First-principles data

Within r2SCAN, Cu2 O4 Sb2 Se2 Zr1 [I4/mmm] is found to have a copper 3d density of states at the Fermi energy per eV per copper atom of 0.011, a zirconium 4d density of states at the Fermi energy per eV per zirconium atom of 0.002, an antimony 5s density of states at the Fermi energy per eV per antimony atom of 0.004, an antimony 5p density of states at the Fermi energy per eV per antimony atom of 0.003, an oxygen 2p density of states at the Fermi energy per eV per oxygen atom of 0.002 and a selenium 4p density of states at the Fermi energy per eV per selenium atom of 0.019.
Within r2SCAN, GdNi2SiH [Cmcm] is found to have a net spin moment of 0.00 μB/atom.
Ca1 Cs2 F12 Zn3 [R-3m] was studied in r2SCAN, where its μ_0M equals 0.080 T and its spin polarisation at the Fermi level equals -100 %.
O2 Te1 Y2 [Fddd] was studied in r2SCAN shifted to the HSE06 gap, where its refractive index n along [100] at λ = 589 nm equals 2.49, its n (E ∥ b, λ = 589 nm) equals 2.55 and its refractive index for 589 nm light polarised parallel to the c-axis equals 2.70.